Computed values

rhombohedral Ba2SrAg [R3m, #160] by GGA-PBEsol => K0 11 GPa
tetragonal Hf2ZrAuN [P4/mmm, #123] by HSE06 => K0 181 GPa
monoclinic ZrPt2S2Se4 [Cm, #8] by rVV10 => K0 41 GPa
hexagonal CoCuSn2 [P-6m2, #187] by PET-OMat-S (machine-learned potential) => K0 90 GPa